AlB3As2P2 (Pmm2) by GFN1-xTB (tight binding) => average volume per atom 17.4 Å³/atom
CoFe3NiPt (P4mm) by EAM (force field) (remark: doubtful: it relaxed to a cell whose proportions differ from the given one's by over 8%) => stiffness matrix element C44 120.6 GPa, ν_VRH 0.342
HfTiS6, sheet, +2% biaxial strain in its plane by PBE (remark: doubtful) => electron affinity (EA) 5.17 eV
LaScCO (R3m) by PBEsol (remark: doubtful) => electronic DOS in a window of about ±0.2 eV centered on the Fermi energy 0.184 states/eV per atom
SiSn (Fm-3m) by PBE => electronic DOS in a window of about ±0.2 eV centered on the Fermi energy 0.546 states/eV per atom, ⟨vF⟩ 12.64 10⁵ m/s, relative energy vs. the R3m polymorph 135.6 meV per atom
CHf (P6_3mc), (0001) biaxial strain, ε = -1.5% by r2SCAN => lowest optical phonon frequency at Γ (imaginary shown as negative) 65.83 cm-1
α-BiFeO3, (0001) biaxial strain, ε = +3.6% by PBEsol => a-axis lattice constant 5.745 Å, c-axis length 13.27 Å, density 8.218 g/cm^3, mean NN distance 2.029 Å, minimum first-shell coordination distance d_min of Fe 1.963 Å, longest Fe–neighbour distance in the first coordination sphere 2.158 Å [observed: unstrained BiFeO3 (R3c): density 8.38 g/cm³ (bulk); unstrained BiFeO3 (rhombohedral perovskite, R3c): a = 5.574, c = 13.856 Å (powder, calcined at 840 C, multiphase sample, XRD Rietveld)]
CdF2, nanosheet by PBEsol => electron affinity (EA) 4.94 eV